First-principles data

We ran r2SCAN+SOC on Pr2Ti2O5S2 (I4/mmm) (remark: The undoped crystal's own electrons and holes change the coefficient by 10 μV/K or more up to 10¹⁸ per cm³ at 900 K, and the second set's often at heavier doping and lower temperature too. Those values hang on the gap, and on giving electrons and holes the same relaxation time. r2SCAN usually makes a gap too narrow. In the DFT code and without spin-orbit coupling, HSE06 gives these bands a gap of 2.05 eV) and found that its intrinsic a-axis thermopower at 600 K is 17 μV K⁻¹. When V6FeSi (Pm-3) is calculated with DFT-r2SCAN, the Curie–Weiss temperature is -41 K. We ran r2SCAN+rVV10 with HSE06 band edges on rhombohedral Bi$_2$Te$_3$(0001)/hexagonal Ba$_4$Ta$_2$O$_9$(0001) and found that its valence band offset ΔE$_v$ (positive if lower in Ba$_4$Ta$_2$O$_9$) is 0.27 eV and its conduction band offset ΔE$_c$ (positive if lower in Ba$_4$Ta$_2$O$_9$) is -5.25 eV. We ran r2SCAN+SOC on free holes in Bi1 S3 Sb3 Te3 (Cm, monoclinic) (remark: The undoped crystal's own electrons and holes change the coefficient by 10 μV/K or more up to 10¹⁸ per cm³ at 300 K, up to 10¹⁹ at 600 K and up to 10¹⁹ at 900 K, and the second set's often at heavier doping and lower temperature too. Those values hang on the gap, and on giving electrons and holes the same relaxation time. r2SCAN usually makes a gap too narrow. HSE06 gives these bands a gap of 0.27 eV) and found that its Seebeck coefficient S at T = 900 K and doping concentration 1e+18 cm⁻³ is 1 μV K⁻¹ and its Seebeck coefficient S at T = 900 K and doping concentration 1e+21 cm⁻³ is 100 μV K⁻¹. When K3 Np1 Se6 Sr2 (C2/m, monoclinic) is calculated with r2SCAN+rVV10, the 3p orbital population per K atom (occupied states) is 6.0, the potassium 3p band centre (filled states only, valence band top at zero) is -13.03 eV, the 6d orbital population per Np atom (occupied states) is 2.5, the 5f orbital population per Np atom (occupied states) is 3.9, the neptunium 5f band centre (filled states only, valence band top at zero) is -0.85 eV and the 4p orbital population per Se atom (occupied states) is 5.0. We ran r2SCAN+rVV10 shifted to the HSE06 gap on C13H8BrClFNO (No. 2) and found that its Abbe number V$_d$ is 6.5. We ran DD-RSH-CAM on a lanthanum antisite on the copper site in Cu1 La1 Se2 (P2$_1$/c, monoclinic) and found that its trap level E$_t$ − E$_v$ (+/2+) is 1.51 eV and its trap depth E$_c$ − E$_t$ (+/2+) is 0.40 eV. We ran r2SCAN+U shifted to the HSE06 gap on Co1 O8 P2 Pb1 (C2/m, monoclinic) and found that its calculated excess of the optical onset over the energy gap is 0.42 eV, its threshold energy for direct absorption of 10 per micrometer is 2.71 eV, its direct absorption coefficient at 589 nm is 0.20 per μm and its ideal solar cell efficiency for a 0.5 μm thick absorber with direct absorption only is 14.6 %.